At the r2SCAN meta-GGA level, ZnNbF6 (P-1) shows a density of 4.13 g/cm³, an energy above competing phases of 20 meV/atom and a cohesive energy of 4.64 eV/atom.
According to r2SCAN meta-GGA, SrNb2 (Pmma) has a density of 5.07 g/cm³, an energy above competing phases of 50 meV/atom, a cohesive energy of 4.84 eV/atom and a states at Fermi level of 1.13 per eV per atom.
At the r²SCAN+rVV10 level, orthorhombic BiMo2O7 (Pnma) shows a density of 6.29 g/cm³, an energy above competing phases of -2 meV/atom, a cohesive energy of 5.43 eV/atom and a states at Fermi level of 0.12 per eV per atom.
According to r²SCAN+rVV10, hexagonal HgThMoSe6 (P-62c) has a density of 8.25 g/cm³, an energy above competing phases of 368 meV/atom, a cohesive energy of 3.90 eV/atom and a states at Fermi level of 0.38 per eV per atom.
At the r²SCAN+rVV10 level, monoclinic LaBiSnO6 (P2/c) shows a density of 7.58 g/cm³ and a cohesive energy of 5.17 eV/atom.
According to r2SCAN meta-GGA, orthorhombic YCoAl4 (Pmma) has a density of 4.20 g/cm³, an energy above competing phases of 5 meV/atom, a cohesive energy of 4.38 eV/atom and a states at Fermi level of 0.29 per eV per atom.
According to r²SCAN+rVV10, In2Sn2O5 (P21/c) has a density of 6.21 g/cm³, an energy above competing phases of 49 meV/atom and a cohesive energy of 4.60 eV/atom.
According to DFT (PBEsol), hexagonal MgScNb3VN6 (P6322) has a density of 6.66 g/cm³ and a states at Fermi level of 0.35 per eV per atom.
According to r²SCAN+rVV10, rhombohedral BiTe3 (R-3m) has a density of 7.14 g/cm³, an energy above competing phases of 35 meV/atom and a cohesive energy of 2.65 eV/atom.
At the r2SCAN meta-GGA level, monoclinic Li4Ca2MgSi2N6 (C2/m) shows a density of 2.82 g/cm³, an energy above competing phases of -12 meV/atom and a cohesive energy of 4.49 eV/atom.
According to r2SCAN meta-GGA, triclinic La2PdSiO6 (P-1) has a density of 5.90 g/cm³, an energy above competing phases of 76 meV/atom and a cohesive energy of 6.29 eV/atom.
According to r²SCAN+rVV10, Ga3S7 (Pc) has a density of 3.12 g/cm³, an energy above competing phases of 31 meV/atom and a cohesive energy of 3.64 eV/atom.
According to r²SCAN+rVV10, monoclinic Fe4VSe5 (P21/m) has a density of 5.47 g/cm³, an energy above competing phases of 39 meV/atom and a cohesive energy of 4.30 eV/atom.
At the r2SCAN meta-GGA level, tetragonal Fe3Ge (I4/mmm) shows a density of 8.18 g/cm³, an energy above competing phases of 48 meV/atom, a cohesive energy of 4.50 eV/atom and a states at Fermi level of 0.57 per eV per atom.
At the r2SCAN meta-GGA level, orthorhombic GeN (Cmc21) shows a density of 4.84 g/cm³, an energy above competing phases of 95 meV/atom and a cohesive energy of 4.38 eV/atom.
According to r2SCAN meta-GGA, Hf3PtC2 (P21/m) has a density of 14.33 g/cm³, a cohesive energy of 7.70 eV/atom and a states at Fermi level of 0.311 per eV per atom.
At the r2SCAN meta-GGA level, tetragonal LiGaTe2 (P41212) shows a density of 4.39 g/cm³, an energy above competing phases of 48 meV/atom and a cohesive energy of 2.94 eV/atom.
According to r2SCAN meta-GGA, HfMoRu (P4mm) has a density of 12.65 g/cm³, an energy above competing phases of 21 meV/atom, a cohesive energy of 6.65 eV/atom and a states at Fermi level of 0.33 per eV per atom.
At the r²SCAN+rVV10 level, orthorhombic LaMnSbTe (Pmmn) shows a density of 6.03 g/cm³ and a cohesive energy of 4.35 eV/atom.
According to r2SCAN meta-GGA, rhombohedral Cd3IrO6 (R-3c) has a density of 7.33 g/cm³, an energy above competing phases of 90 meV/atom and a cohesive energy of 3.73 eV/atom.
At the r²SCAN+rVV10 level, rhombohedral CoO(OH) (R3m) shows a density of 5.02 g/cm³, an energy above competing phases of 12 meV/atom and a cohesive energy of 4.55 eV/atom. In the lab, CoO(OH) (R-3m) shows a density of 4.6 g/cm³.
At the r²SCAN+rVV10 level, monoclinic InSi2Sb (P21) shows a density of 4.42 g/cm³, an energy above competing phases of 59 meV/atom, a cohesive energy of 3.81 eV/atom and a states at Fermi level of 0.01 per eV per atom.
At the r²SCAN+rVV10 level, Te2S5 (C2) shows a density of 3.58 g/cm³, an energy above competing phases of 31 meV/atom and a cohesive energy of 2.88 eV/atom.
According to r²SCAN+rVV10, trigonal Zr2SnO6 (P-3m1) has a density of 6.73 g/cm³, an energy above competing phases of 126 meV/atom and a cohesive energy of 6.67 eV/atom.
At the r2SCAN meta-GGA level, triclinic BaRh2SiS6 (P-1) shows a density of 4.22 g/cm³, an energy above competing phases of 30 meV/atom and a cohesive energy of 4.60 eV/atom.
According to r²SCAN+U, Cu8NiTa10F60 (Im-3m) has a density of 2.21 g/cm³ and an energy above competing phases of 87 meV/atom.
According to r2SCAN meta-GGA, orthorhombic Hf3In2Ga (Pbcm) has a density of 11.23 g/cm³, an energy above competing phases of 44 meV/atom and a cohesive energy of 4.78 eV/atom.
According to r2SCAN meta-GGA, orthorhombic Ti3B (Pnma) has a density of 4.56 g/cm³, an energy above competing phases of 23 meV/atom, a cohesive energy of 5.48 eV/atom and a states at Fermi level of 0.55 per eV per atom.
At the r²SCAN+rVV10 level, monoclinic Ga2IrO5 (P2/m) shows a density of 7.73 g/cm³, an energy above competing phases of 68 meV/atom, a cohesive energy of 5.13 eV/atom and a states at Fermi level of 0.13 per eV per atom.
According to r²SCAN+U+rVV10, triclinic LaVF7 (P-1) has a density of 5.11 g/cm³ and an energy above competing phases of 8 meV/atom.
At the r2SCAN meta-GGA level, post-perovskite MgGeO3 (Cmcm) shows a density of 5.29 g/cm³, an energy above competing phases of 140 meV/atom and a cohesive energy of 5.03 eV/atom. In the lab, MgGeO3 (ilmenite, R-3) shows a density of 4.97 g/cm³.
According to r2SCAN meta-GGA, Sc2MoN4 (P3m1) has a density of 5.44 g/cm³, an energy above competing phases of 109 meV/atom, a cohesive energy of 6.03 eV/atom and a states at Fermi level of 0.06 per eV per atom.